First-principles data

WC run on MnGa2 (space group P6/mmm) finished: net magnetic moment μ = 0.00 μB/atom
HSE06 run on CdHgS2 (space group R3m), at 6 GPa finished: calculated E_gap = 1.16 eV
LDA (VWN)+SOC run on ZnPdZr₄ (space group P4/mmm) finished: D(E) averaged from about 0.2 eV below to about 0.2 eV above EF = 0.707 states/eV per atom
CAM-B3LYP run on BiK₂CsF₆ (space group R3), at p = 1.5 GPa finished: volume = 20.8 Å^3/atom